First-principles data

formula	system	method	remark	result
bare monoclinic HfO2(001)	ordered monolayer of the alcohol C8H18O (R-OH → RO* + H*, R = octyl, H* on a surface anion)	rev-vdW-DF2	this kind of calculation missed its lab check	grafting density σ with the lower energy per molecule (tested at 2.53 and 3.79) 2.53 molecules/nm²
clean α-Al<sub>2</sub>O<sub>3</sub>(0001) surface	ordered monolayer of the sulfonic acid C4H10O3S (R-SO3H → RSO3* + H*, R = butyl, H* on a surface anion)	r²SCAN+rVV10 on rev-vdW-DF2 geometries	this kind of calculation missed its lab check	most favourable monolayer density in terms of energy per molecule (of 2.56, 3.41 and 5.11) 2.56 molecules/nm²
bare Ru(0001)	ordered monolayer of the sulfonic acid C8H18O3S (R-SO3H → RSO3* + ½ H2, R = octyl)	optB88-vdW on rev-vdW-DF2 geometries	this kind of calculation missed its lab check	most favourable monolayer density in terms of energy per molecule (of 3.17, 3.97 and 4.54) 4.54 molecules/nm²
bare Cu2O(111)	ordered monolayer of the phosphonic acid C11H23O3P (R-PO(OH)2 → RPO3H* + H*, R = undec-10-enyl, H* on a surface anion)	rev-vdW-DF2	this kind of calculation missed its lab check; a non-stoichiometric surface may be more stable; at one density or more, not every molecule is bonded to the surface; at one density or more, protons moved, so the layer isn't quite the equation's product; at one density or more, includes a rearrangement of the surface	grafting density σ with the lower energy per molecule (tested at 3.23 and 4.84) 3.23 molecules/nm²